{"formula": "RbN3", "sg": "P4/mmm", "xc": "HSE06", "volume [Å³/atom]": 20.2}
{"formula": "Ir2 Nb1 Rh1", "sg": "P4/mmm", "case": "same cell size and shape as NbRhCo2", "xc": "r²SCAN", "phonon-limited resistivity at 300 K [μΩ cm]": 4.0}
{"formula": "Cd1 Mg1 O3 Zn1", "sg": "P1", "xc": "r²SCAN", "volume [Å³/atom]": 13.1}
{"formula": "GaAsO4 (gallium(III) arsenate)", "sg": "C2221", "xc": "r²SCAN-L", "calculated smallest direct gap [eV]": 3.435}
{"formula": "Mg2Cd3Se5", "sg": "I-4m2", "case": "+0.5% biaxial strain in the (001) plane", "xc": "r²SCAN", "remark": "without LO-TO splitting", "highest zone-center phonon frequency [cm-1]": 313}
{"formula": "10H-zinc(II) sulfide", "sg": "P63mc", "case": "+1.5% (11-20) biaxial strain, out-of-plane dimension fixed", "xc": "MACE-MPA-0 (machine-learned potential)", "energy relative to the unstrained cell [meV/atom]": 4.472, "mean in-plane stress, positive in tension [GPa]": 2.291}
{"formula": "As2 Ba3 In2 P2", "sg": "C2", "xc": "PBEsol", "hole mass (harmonic mean over directions) [m_e]": 0.312, "shear modulus (Hill average) [GPa]": 20.71, "Young's modulus (Hill average) [GPa]": 53.30, "highest zone-centre vibration of the computed cell [cm⁻¹]": 297.8, "energy of mixing from Ba3In2P4 and Ba3In2As4 in the C2/c structure [meV/atom]": 3.894, "Poisson's ratio (Hill average)": 0.287}
{"formula": "Ge2 P4 Si1", "sg": "Fd-3m", "xc": "r²SCAN+rVV10", "volume [Å³/atom]": 18.3}